Computed values

Formula  Case  Functional  Remark  ²⁷Al Fermi contact coupling A_iso [MHz]  Axial part b of the aluminum-27 hyperfine interaction (A∥ = A_iso + 2b) [MHz]
alpha-Al2O3  C_Al-N_O complex, charge -1, spin 1/2, about C1 symmetry, nucleus: Al with 6 O at 1.75 to 2.12 Å, 3.15 Å from the atom with the most spin  r²SCAN on HSE06 geometries  this charge is never the stable one; the isotropic part lacks core polarization  18.9  1.42
AlN (aluminum nitride)  V_Al, charge 0, spin 3/2, about C3v symmetry, nucleus: Al with 4 N at 1.86 to 1.91 Å, 3.13 Å from the atom with the most spin, mean of 3 alike  DD-PBE0 on HSE06 geometries  the isotropic part lacks core polarization  -6.76  0.33